r2SCAN+DMFT at 600 K with a fixed double counting run on MnFe (R-3m), double counting: fixed, kelvin: 600 finished: percentage of magnetic-ion-derived states at the poorer edge of the DMFT gap E_g, reported as 0 if E_g is zero or set by a wide band = 0.00 %